Formula  Symmetry  System  Method  Density of electronic states g(E) within roughly 0.4 eV on either side of the Fermi level [states/eV per atom]
Y2ScGa2  P4/mbm  neutral vacancy on the scandium sublattice (VSc), 30-atom supercell  r2SCAN-L  0.941